DFT results

According to r2SCAN+rVV10, Ru single atom + 2 V_Se2 (adjacent columns) in free-standing 1H-MoSe₂ monolayer (at the saddle point for penetration through the sheet) has an atom-to-midplane distance of the sheet of 0.06 Å, a net atomic charge of Ru from Bader analysis of -0.33 e, a Hirshfeld atomic spin moment, Ru of 0.32 Bohr magnetons, a total magnetisation of 0 Bohr magnetons, a nearest-neighbor Ru–Mo distance of 2.32 Å and a nearest-neighbor Ru–Se distance of 2.65 Å.
According to scalar-relativistic r2SCAN, an isolated H⁰–Nb⁰ atom pair (most stable electronic state found, E = 0 for the dissociated atoms) (remark: not checked against measurements) has an E_int at R = 0.25 Å of 542.3 eV, an E_int at R = 0.3 Å of 375.7 eV, an E_int at R = 0.35 Å of 271.6 eV, an E_int at R = 0.4 Å of 200.5 eV, an E_int at R = 0.45 Å of 149.1 eV and an E_int at R = 0.5 Å of 111.6 eV.
At the rev-vdW-DF2 level, the band of the umbrella of SiH3 bonded to Si (one mode per cell) at the reacting site after the step Si2H6(g) → Si2H5* + H* (at the two atoms of one dimer (bare Si and bare Si)) on clean Si0.25Ge0.75(001)-2×1 (2.5 nm² surface cell) (remark: not checked against measurements; the product may have lower forms) shows an IR intensity per cell with the field normal to the surface of 8.8 km/mol.
According to HSE06 on r2SCAN geometries, a Ga atom (bonded to 4 O; 2.83 Å from the defect) at interstitial H (charge -1; as H on metal; nearest metals In at 1.7 Å, Ga at 2.6 Å, Zn at 2.7 Å, Ga at 2.8 Å and Zn at 3.1 Å) in amorphous In-Ga-Zn oxide (In:Ga:Zn = 2:1:3) (remark: such values missed their lab check; a learned potential made the glass; usually not the lowest form at this charge; includes a lasting rearrangement of the glass) has a ⁷¹Ga NMR quadrupolar coupling parameter C_Q of 16.9 MHz.
At the HSE06 ΔSCF on r2SCAN geometries level, an O atom (neighbours Ga at 1.90 Å (which has 4 O), Ga at 2.06 Å (5 O), In at 2.32 Å (5 O), In at 2.32 Å (5 O); 2.76 Å from the defect) at an O vacancy holding one H (charge +1; as H on metal; the missing O was bonded to 3 In and 1 Zn; nearest metals Zn at 1.8 Å, In at 2.1 Å, In at 2.4 Å, In at 2.5 Å and Ga at 3.6 Å) in amorphous InGaZnO₄ (remark: not checked against measurements; a learned potential made the glass; without the cell's charged background, about 0.2 eV higher per unit of positive charge) shows an O 1s core-level shift (CLS) from the mean O binding energy in the pristine film of 0.44 eV.
At the RPBE//rev-vdW-DF2 level, CH₃NC(CH₃)NCH on the Co/Si-terminated (100) surface of CoSi (remark: the same calculation in rev-vdW-DF2 missed its lab check) shows a ΔE_f (vs. CH₄(g), NH₃(g), H₂(g)) of 5.60 eV.
According to r2SCAN+rVV10, polar orthorhombic (Pca21) HfO2 with Nd on 6.25% of the cation sites and compensating vacancies on 1.56% of the O sites ((111) film at 0% biaxial strain, one quasi-random Hf30Nd2O63 cell) has a theoretical density of 10.243 g/cc and an effective frequency of the polar lattice vibrations of 299 cm⁻¹.
At the rev-vdW-DF2 level, an ordered monolayer of the alcohol C18H38O (R-OH → RO* + H*, R = octadecyl, H* on a surface anion) on bare monoclinic HfO2(001) (2.53 molecules per nm², 2 per cell) (remark: this kind of calculation missed its lab check; such tilts were far too large) shows an average inclination of the tails to the substrate normal of 64.5 °.
According to r2SCAN ΔSCF, the C_O-Cl_O complex in monoclinic gallium sesquioxide (charge -1, on the O site with 4 Ga at 1.87 to 2.07 Å and the O site with 3 Ga at 1.84 to 1.94 Å, atom: Ga with 1 C at 1.95 Å, 4 O at 1.98 to 2.09 Å and 1 Cl at 2.50 Å, 1.9 Å from the defect) (remark: such values missed their lab check, which had only other elements) has a Ga 2p XPS chemical shift vs. the equivalent site in the defect-free crystal of -1.02 eV, a ΔE_B(Ga 2p) relative to the perfect-crystal Ga site average of -1.06 eV, an initial-state term of ΔE_B(Ga 2p) (defective minus perfect crystal, same site) of -0.67 eV and a final-state term of the Ga 2p CLS (referenced to the equivalent site in the defect-free bulk) of -0.35 eV.
At the HSE06 level, Mg_W in free-standing monolayer 2H-WSe₂ (remark: such sites, shapes and spins missed their lab check) shows a N_↑ − N_↓ (q = +1) of 1 Bohr magnetons, a nearest-neighbor Mg–Se distance in charge state +1 of 2.62 Å, a Bader partial charge on the Mg atom, cell charge +1 of 1.66 e, a nearest-neighbor Mg–Se distance in charge state 0 of 2.60 Å, a Bader partial charge on the Mg atom, cell charge 0 of 1.66 e and a nearest-neighbor Mg–Se distance in charge state -1 of 2.62 Å.
According to r2SCAN+rVV10, Pbca ZrO₂ with 6.25% Al cation-site substitution, 1.56% compensating O-site vacancies and 1.56% uncompensated O-site vacancies (zero stress, one Zr₃₀Al₂O₆₂ special quasirandom structure (SQS)) (remark: not checked against measurements) has a smallest pseudocubic lattice constant of 5.022 Å, a median of the three pseudocubic lattice parameters of 5.068 Å and a longest cell edge in the pseudocubic setting of 5.221 Å.
At the ωB97M-V//ωB97X-D3(BJ) level, gaseous BaF2 (name: barium difluoride) shows a cation relaxation energy (E_relaxed − E_neutral geometry) of -0.99 eV and an energy of the relaxed anion relative to the anion at the neutral geometry of -0.06 eV.
At the LAK ΔSCF on r2SCAN geometries level, an In atom (neighbours O at 2.08, 2.13, 2.13, 2.15 and 2.35 Å; nearest metal In at 3.19 Å; 2.75 Å from the defect) at an O vacancy (charge +2; the missing O was bonded to 2 In and 2 Zn; nearest metals In at 2.0 Å, Zn at 2.4 Å, In at 2.7 Å, Zn at 2.8 Å and In at 3.4 Å) in amorphous In-Ga-Zn oxide (In:Ga:Zn = 4:1:1) (remark: not checked against measurements; a learned potential made the glass; includes a lasting rearrangement of the glass; without the cell's charged background, about 0.2 eV higher per unit of positive charge) shows an In 3d core-level shift (CLS) from the mean In binding energy in the pristine film of 0.56 eV.
At the ωB97M-V//ωB97X-D3(BJ) level, the electron-induced loss of a singly charged oxygen cation from gas-phase MnOBr leaving neutral MnBr and 2 free electrons (remark: not checked against measurements; unsure, as CCSD(T) disagrees; spin-contaminated) shows a thermochemical threshold E_th(0 K) of 17.82 eV.
At the optB88-vdW//rev-vdW-DF2 level, H adlayer on the Ni(111) surface (supercell area of 0.85 nm²) (remark: not checked against measurements) shows an adlayer formation energy per adsorbate at 16.5/nm², with gas-phase H₂ as the reference state of -0.48 eV, an adlayer formation energy per adsorbate at 18.9/nm², with gas-phase H₂ as the reference state of -0.48 eV and an adlayer formation energy per adsorbate at 23.6/nm², with gas-phase H₂ as the reference state of -0.34 eV.
At the ωB97M-V//ωB97X-D3(BJ) level, gaseous GaH2(NHMe) (name: dihydrido(methylamido)gallium) shows a cation relaxation energy (E_relaxed − E_neutral geometry) of -0.46 eV.